Simulation summary

(310) intermetallic Ru$_3$Ir$_7$ surface (C2/m) by r2SCAN → surface formation energy 3.0 J/m²
(105) AgCu$_2$SbTe$_4$ surface (I$\bar{4}$2m) by r²SCAN+rVV10 (remark: perhaps lowered by a distortion) → surface formation energy 0.5 J/m²
(11$\bar{2}$2) intermetallic HfTi$_2$ surface (P6/mmm) by r2SCAN → surface formation energy 2.1 J/m²
calcium iridium vanadium oxide Ca$_7$Ir$_{16}$VO$_{48}$ (P1), (010)-oriented surface by r2SCAN → surface formation energy 0.8 J/m²
Nb2N3 (Pnma), (013) surface by r2SCAN → surface formation energy 1.5 J/m²
(100) Pb$_2$CdTeO$_6$ surface (P2$_1$/c) by r²SCAN+rVV10 → surface formation energy 0.9 J/m²
ZrFe4Al8 (I4/mmm), (101) surface by r2SCAN → surface formation energy 1.9 J/m²
Cd3Te2S (P3m1), (01-14) surface by r²SCAN+rVV10 → surface formation energy 0.4 J/m²
copper silicide Cu$_8$Si (I4/mmm), (110)-oriented surface by r2SCAN → surface formation energy 1.7 J/m²
(100) intermetallic Zr$_4$TaAl$_3$ surface (I4/mcm) by r2SCAN → surface formation energy 2.1 J/m²
cesium thallium fluoride CsTlF$_4$ (Pbcm), (102)-oriented surface by r2SCAN (remark: perhaps lowered by a distortion) → surface formation energy 0.3 J/m²
Pd2TmLi2 (I4/mmm, no. 139), (001) surface by r2SCAN → surface formation energy 0.4 J/m²